Computed values

P8Cl (C2/m) was studied in r2SCAN+rVV10, where its mass per unit volume equals 2.52 g/cc and its atomization energy per atom equals 3.41 eV/atom.

Within r²SCAN, BaCdSiS4 (I-4) is found to have a mass per unit volume of 3.69 g/cc and an atomization energy per atom of 4.13 eV/atom.